Calculated properties

RhNbO₄(0 1 0) [P2/c] (slab thickness = 5.7 Å) was studied in r2SCAN+D3(BJ), where its E_vac − E_VBM equals 7.00 eV.

A 2D slab of zirconium tetrafluoride [Ccce] (2-layer) was studied in rVV10, where its E_vac − E_VBM equals 10.00 eV.

Cs₂NH₅(0 1 0) [Cm] (slab thickness = 10.9 Å) was studied in BLYP+D3(BJ), where its E_vac − E_VBM equals 2.61 eV.

Within HSE12, the (010) surface of Sr5CaO6 [C2/m] (10.8 Å film) is found to have an E_vac − E_VBM of 4.09 eV.

Within HISS+SOC, a 2D slab of Bi₂Sb₂Se₃Te₃ [P2/m] (1 monolayer) is found to have an E_vac − E_VBM of 5.71 eV.

A sheet of La2SnI2 [P-3m1] (3 layers) was studied in HSE06+D3, where its E_vac − E_VBM equals 4.70 eV.

Within HSE06, ordered Mg₀.₈Zn₀.₂Se(11-20) [R3m] (slab thickness = 6.2 Å) is found to have an E_vac − E_VBM of 6.53 eV.

Within r2SCAN, the (10-10) surface of Mg3N2 [P63/mmc] (9.0 Å film) is found to have an E_vac − E_VBM of 3.39 eV.

Within r2SCAN, Ge₂Si(1 1 0) [Cmc2₁] (H-passivated thin film, t = 11.8 Å) is found to have an E_vac − E_VBM of 4.55 eV.

Within HSE06, Ag₂PdSnF₈(1 1 0) [P-1] (slab thickness = 11.2 Å) is found to have an E_vac − E_VBM of 7.83 eV.

A sheet of Hf2S3Se [P-3m1] (2 layers) was studied in HSE06+D3, where its E_vac − E_VBM equals 6.68 eV.

Neutral V_Sb (3-fold site) in a sheet of antimony trisulfide (periodic cell with 30 atoms) was studied in r2SCAN+rVV10 (remark: doubtful), where its E_vac − E_VBM equals 5.79 eV.

The (100) surface of Mg3ZnO4 [P4/nmm] (4.5 Å film) was studied in r2SCAN+rVV10, where its E_vac − E_VBM equals 4.16 eV.

Within LDA, CsHSe(0 1 0) [P2₁/m] (slab thickness = 11.1 Å) is found to have an E_vac − E_VBM of 4.38 eV.

A 2D slab of PbAt₂ [R-3m] (3-layer) was studied in rVV10, where its E_vac − E_VBM equals 5.77 eV.

Within HSE12, SrCuInSe₃(0 1 0) [P2₁/m] (slab thickness = 8.1 Å) is found to have an E_vac − E_VBM of 5.95 eV.

The (001) surface of gamma-MnO2 [C2/m] (19.6 Å film) was studied in LDA (remark: not the ground state), where its E_vac − E_VBM equals 6.98 eV.

barium metaniobate(0 1 0) [C2/m] (slab thickness = 7.8 Å) was studied in TASK, where its E_vac − E_VBM equals 6.25 eV.

The (110) surface of Ga2NP [Pmc21] (15.2 Å film) was studied in r2SCAN, where its E_vac − E_VBM equals 5.43 eV.

Within vdW-DF2, a sheet of Y2CI2 [R-3m] (2 layers) is found to have an E_vac − E_VBM of 5.37 eV.

Within HSE06, the (010) surface of MgCdS2 [Cm] (10.2 Å film) is found to have an E_vac − E_VBM of 6.85 eV.

Within rVV10, a 2D slab of In₇GaSe₅S₃ [Pm] (2-layer) (remark: doubtful) is found to have an E_vac − E_VBM of 5.75 eV.

Within r2SCAN, silicon(0 1 0) [C2/m] (H-passivated thin film, t = 7.7 Å) is found to have an E_vac − E_VBM of 5.57 eV.

ScBiO₄(0 0 1) [P2/c] (slab thickness = 5.3 Å) was studied in PBEsol, where its E_vac − E_VBM equals 7.06 eV.

Within HISS+SOC, neutral V_Hf (next to 2 S and 4 Se) in a sheet of HfSSe (periodic cell with 36 atoms) is found to have an E_vac − E_VBM of 6.92 eV.

A 2D slab of CuC₂NH₂Br [P-1] (2-layer) was studied in TASK, where its E_vac − E_VBM equals 4.37 eV.

WTiO₄(1 0 0) [P2₁2₁2] (slab thickness = 4.6 Å) was studied in PBEsol, where its E_vac − E_VBM equals 5.45 eV.

The (11-20) surface of Y2CN2O2 [P-3m1] (5.5 Å film) was studied in r2SCAN+rVV10, where its E_vac − E_VBM equals 4.54 eV.

Within HSE06+D3(BJ), a sheet of Sn2Se3Te [Pmn21] (2 layers) (remark: doubtful) is found to have an E_vac − E_VBM of 5.51 eV.

Within PBEsol, the (010) surface of W2RuSe4 [P-1] (13.2 Å film) is found to have an E_vac − E_VBM of 4.83 eV.

KLiS(11-20) [P6₃/mmc] (slab thickness = 4.2 Å) was studied in LDA, where its E_vac − E_VBM equals 3.87 eV.

Within HISS+SOC, a 2D slab of CaTlBr₃ [P2₁/m] (1 monolayer) is found to have an E_vac − E_VBM of 7.32 eV.